Computed values

Sc3Si2 (P4/mbm) / r2SCAN+rVV10 / majority-minus-minority spin polarisation of the current 24 % / Fermi velocity (RMS average) 2.55 10⁵ m/s / minimum directional plasma frequency 2.31 eV / electron mean free path–resistivity product λρ_0 21.4 10⁻¹⁶ Ω m² / product of bulk resistivity and mean free path along the most favourable axis 19.8 10⁻¹⁶ Ω m² / resistivity scaling figure of merit ρ0 × λ (worst axis) 25.7 10⁻¹⁶ Ω m²
Na3CuO2 (#136) / r²SCAN (remark: without LO-TO splitting) / maximum zone-center phonon frequency (no LO-TO splitting) 690 cm-1
AgCd2InS4 (#8) / HSE06 / lattice contribution to the thermal conductivity at 300 K, maximum over all directions (Boltzmann transport, HSE06) 2.66 W/(m·K)
SrPd5 (#191), (21-30) surface / r2SCAN+rVV10 / surface formation energy 1.65 J/m²
LiAgGa (P63/mmc) / phonons alone in r2SCAN, at 300 K / electron λ_mfp (300 K, r2SCAN, any SOC correction applied) 9.1 nm / electron-phonon resistivity ρe-ph at T = 300 K 12.14 μΩ-cm
Ir5Pt (#123) / the bands' velocities (r2SCAN, with PBEsol's spin-orbit correction) / r2SCAN plasma frequency 7.58 eV
CaRhP (#198) / r2SCAN, from the Fermi surface / average plasma frequency 2.48 eV
In4PS8 (F-43m) / G0W0@r2SCAN / G0W0 band narrowing at the Fermi level (r2SCAN starting point) -19 % / G0W0 occupied bandwidth (r2SCAN starting point) 7.03 eV / G_0W_0(r²SCAN) QP spectral weight Z at the Fermi energy 0.66
NbAu3 (#139), (001) surface / r2SCAN+rVV10 / electron work function 4.88 eV
Y2PtSi (#38) / r²SCAN / volume per atom 22.3 Å³ per atom
SrBi2O6 (#162) / r2SCAN+rVV10 / elastic shear modulus 39 GPa / modulus of elasticity 101 GPa
Na3GeTe3 (#14) / r2SCANh / computed minimum direct band gap 2.22 eV / bandgap calculated with spin–orbit coupling (SOC) 2.14 eV / density 3.89 g/cm^3 / energy above the lowest-energy combination of other phases 8 meV/atom; vs observed: Na3GeTe3 (monoclinic): density 3.91 g/cm³ (X-ray density)
LaGaTeO6 (#149) / HSE06 / computed minimum direct band gap 5.29 eV
Zn5SeS4 (#82) / r2SCANh / ΔEf -1.00 eV atom⁻¹
NbPd6Tl (#123) / Eliashberg theory (on r2SCAN's linear response, with PBEsol's spin-orbit correction) / γ (r2SCAN, with SOC correction if any) 3.08 mJ/(mol K²) / anisotropic Eliashberg Tc (r2SCAN, with any spin-orbit correction) 0.0 K / dimensionless e-ph coupling constant 0.10 / superconducting critical temperature Tc from the isotropic Eliashberg equations 0.0 K / electron–phonon coupling constant times mean square phonon energy (r2SCAN, including any spin–orbit correction) 23 meV² / logarithmic average phonon frequency ω_log in r2SCAN, including any spin-orbit correction 13.3 meV
SrAuIn3 (I4mm), (112) surface / r²SCAN / surface formation energy 0.62 J/m²